First-principles data

Mg3Zn2O5 (100) surface (C2/m), slab thickness = 4.3 Å by DFT (PBE) (remark: doubtful: it includes the strain energy of another functional's geometry) => E_surf 2.59 J/m2